First-principles data

According to r2SCAN+D3(BJ), HfSn3S8 in P-4m2 (at 4.5 GPa) has a change in volume of -7.207 %.
According to DFT (PBEsol), PbMgSeTe in P3m1 (at 1.5 GPa) has a change in volume of -4.443 %.
At the DFT (r2SCAN) level, K3Sb in P63/mmc (at 2 GPa) shows a change in volume of -11.12 %.
According to PBE+D3(BJ), Au2AgIn2 in P3m1 (at 6 GPa) has a change in volume of -6.709 %.
At the DFT (PBE) level, Fe8Co7Ni in P4/mmm (at 6 GPa) shows a change in volume of -2.945 %.
According to rev-vdW-DF2, PbZnS2 in P-6m2 (at 0.5 GPa) has a change in volume of -3.085 %.
According to DFT (PBEsol), Sc2GaAlO6 in R3 (at 10 GPa) has a change in volume of -4.846 %.
At the DFT (LDA) level, In2PSb in P3m1 (at 2 GPa) shows a change in volume of -3.283 %.
At the DFT (PBEsol) level, La2FeAlO6 in P4/mmm (at 8 GPa) shows a change in volume of -3.561 %.
According to DFT (LDA), Ca2TiMnO6 in P4/mmm (at 12 GPa) (remark: not the ground state) has a change in volume of -5.004 %.
At the DFT (PBEsol) level, K2NiF4-type Ca2GeO4 (at 10 GPa) shows a change in volume of -5.761 %.
At the PBE+D3(BJ) level, NbSe2 in P63/mmc (at 3 GPa) shows a change in volume of -4.894 %.
According to DFT (LDA), FeO in I-4m2 (at 3 GPa) (remark: doubtful) has a change in volume of -2.509 %.
According to DFT (PBE), Ga2CO in P3m1 (at 2.5 GPa) has a change in volume of -1.881 %.
At the DFT (PBE) level, Zn3Ge2 in P4/mbm (at 4 GPa) shows a change in volume of -6.027 %.
At the DFT (LDA) level, ordered W0.75Mo0.25O3 in P4/mmm (at 6 GPa) shows a change in volume of -2.229 %.
At the DFT (PBE) level, SrMgVO4 in I4mm (at 10 GPa) shows a change in volume of -6.148 %.
According to DFT (r2SCAN), KNbSe3 in R3m (at 1.5 GPa) has a change in volume of -3.347 %.
According to DFT (LDA), Pb5Ge2Si5 in P3m1 (at 2 GPa) has a change in volume of -3.504 %.
At the DFT (PBE) level, Ga2AlN3 in P3m1 (at 3 GPa) shows a change in volume of -1.608 %.
According to PBE+D3(BJ), InGa3Se2S2 in P3m1 (at 4 GPa) has a change in volume of -8.840 %.
According to DFT (PBE), AgAlO2 in R3m (at 4.5 GPa) has a change in volume of -2.817 %.
At the DFT (PBEsol) level, CoSe in P63/mmc (at 2 GPa) shows a change in volume of -1.223 %.
According to DFT (PBEsol), HgSiBi2 in P3m1 (at 3 GPa) has a change in volume of -6.324 %.